DFT results

[rev-vdW-DF2] CH3C(CH)NCHCHNC(CH)CH3 adsorbed on Al/Ni-terminated NiAl(110): shortest bond from adsorbate C to surface Ni = 2.00 Å, shortest bond from adsorbate C to surface Al = 2.09 Å, shortest bond from adsorbate N to surface Al = 1.94 Å, longest C-C bond length within the adsorbate = 1.50 Å, longest C-N bond length within the adsorbate = 1.40 Å
[rev-vdW-DF2] CH3C(CH2)NCCHN on Ni-terminated δ-Ni2Si(100), indexed with b < a < c: shortest bond from adsorbate C to surface Ni = 1.95 Å, shortest bond from adsorbate N to surface Si = 1.80 Å, shortest bond from adsorbate N to surface Ni = 1.91 Å, longest C-C bond length within the adsorbate = 1.51 Å, longest C-N bond length within the adsorbate = 1.38 Å
[rev-vdW-DF2] SiOC(CH3)(CHC(CH3)(O)) on the (111) surface of nickel: shortest bond from adsorbate C to surface Ni = 1.99 Å, shortest bond from adsorbate O to surface Ni = 2.02 Å, shortest bond from adsorbate Si to surface Ni = 2.15 Å, longest C-C bond length within the adsorbate = 1.51 Å, longest C-O bond length within the adsorbate = 1.43 Å, O-Si bond length within the adsorbate = 1.69 Å